Computed values

Crystal	Space group	Case	Method	Remark	Result
trigonal CoPtPd	P3m1, #156	-	DFT (r2SCAN)	-	mean density of states in a window of roughly ±0.2 eV centred on E_F 0.884 states/eV per atom; average v_F 4.245 10⁵ m/s; spin polarization near the Fermi level -66.05 %; largest local spin magnetic moment μ_spin 2.152 μB
orthorhombic PdNiSi2	Pmc21, #26	(100) plane strained biaxially by -3%, remaining dimensions unchanged	DFT-PBE	-	mean density of states in a window of roughly ±0.2 eV centred on E_F 0.232 states/eV per atom; elastic strain energy 29.48 meV/atom; mean biaxial stress (tension positive) -12.25 GPa
hexagonal AlAsSe2Te2	P-6m2, #187	-	PBE+D3(BJ)	doubtful	mean density of states in a window of roughly ±0.2 eV centred on E_F 0.591 states/eV per atom
AgAsCl4	P-1	on the lattice of AgSbCl4	vdW-DF-C09	-	mean density of states in a window of roughly ±0.2 eV centred on E_F 0.771 states/eV per atom
Be4ReGa	F-43m	+2% uniaxial strain along [111]	vdW-DF	-	mean density of states in a window of roughly ±0.2 eV centred on E_F 0.526 states/eV per atom
orthorhombic CrMnTe2	Imm2, #44	-	DFT-PBE	-	mean density of states in a window of roughly ±0.2 eV centred on E_F 0.544 states/eV per atom; spin polarization near the Fermi level 31.59 %; largest local spin magnetic moment μ_spin 3.890 μB
orthorhombic TiPtSi2	Pmn21, #31	in the HfPtSi2 lattice	rVV10	-	mean density of states in a window of roughly ±0.2 eV centred on E_F 0.489 states/eV per atom
WC-type VN	P-6m2, #187	ε_[1-100] = +2%, uniaxial	WC	-	mean density of states in a window of roughly ±0.2 eV centred on E_F 0.153 states/eV per atom
monoclinic Nb7V	P2/m, #10	ε_[010] = +1.6%, uniaxial	DFT-PBEsol	-	mean density of states in a window of roughly ±0.2 eV centred on E_F 1.495 states/eV per atom; elastic strain energy 0.833 meV/atom; applied uniaxial stress (σ > 0 for tension) 0.818 GPa
rhombohedral AgCu2In	R-3m, #166	at a pressure of 4.5 GPa	DFT (LDA)	-	mean density of states in a window of roughly ±0.2 eV centred on E_F 0.257 states/eV per atom
Hf2TiMoN4	R3m	+1.5% biaxial strain in the (11-20) plane	DFT-PBE	-	mean density of states in a window of roughly ±0.2 eV centred on E_F 0.460 states/eV per atom; elastic strain energy 6.800 meV/atom; mean biaxial stress (tension positive) 6.981 GPa
Si2GeSn	R3m	+3% biaxial strain in the (10-10) plane, other dimensions held	DFT (LDA)	-	mean density of states in a window of roughly ±0.2 eV centred on E_F 0.066 states/eV per atom
monoclinic NiAl	C2/m, #12	(010)-plane biaxial strain: -1%	SCAN	-	mean density of states in a window of roughly ±0.2 eV centred on E_F 0.483 states/eV per atom
orthorhombic WMoC2	Pmm2, #25	-	DFT (r2SCAN)	-	mean density of states in a window of roughly ±0.2 eV centred on E_F 0.172 states/eV per atom; average v_F 5.065 10⁵ m/s
trigonal Ga2AlNAs2	P3m1, #156	(0001) plane strained biaxially by +1.5%, remaining dimensions unchanged	DFT-PBE	-	mean density of states in a window of roughly ±0.2 eV centred on E_F 0.104 states/eV per atom; elastic strain energy 3.944 meV/atom; mean biaxial stress (tension positive) 2.394 GPa
tetragonal TaVS5	I4mm, #107	-	DFT-PBE	-	mean density of states in a window of roughly ±0.2 eV centred on E_F 0.578 states/eV per atom